Calculated properties

vdW-DF3-opt1 gives B2 TiRu [Pm-3m] an average DOS within approximately ±0.4 eV of the Fermi level of 0.313 states/eV per atom.